tetragonal K4SrSe2F2 in P4/mmm, Sb atom occupying a Se lattice site (4-fold site), Sb doping level: 12.5% / PBE+D3(BJ) / lattice parameter along the a axis: 4.765 Å / mean distance between the dopant and its 4 nearest neighbours: 3.497 Å
orthorhombic Li3Bi in Immm / GGA-PBEsol / lattice parameter along the a axis: 4.701 Å / b-axis lattice constant: 4.702 Å / unit cell dimension c: 6.637 Å / ρ: 5.201 g/cc / mean nearest-neighbour distance: 2.877 Å / mean bond length at the Bi site for 8-fold coordination: 2.877 Å; vs experimental value: Li3Bi (Fm-3m): density 5.03 g/cm³ (X-ray density)
rock-salt SiC, B atom occupying a C lattice site, 1 out of 27 / GGA-PBEsol / lattice parameter along the a axis: 4.048 Å / mean distance between the dopant and its 6 nearest neighbours: 2.046 Å / ΔV_atom/V_atom: 0.864 %
tetragonal CaBe2Ge2 in P4/nmm, Ga atom occupying a Ge lattice site (4-fold site), Ga doping level: 25% / GGA-PBE / lattice parameter along the a axis: 3.983 Å / unit cell dimension c: 10.03 Å / mean distance between the dopant and its 4 nearest neighbours: 2.426 Å / ΔV_atom/V_atom: -0.878 %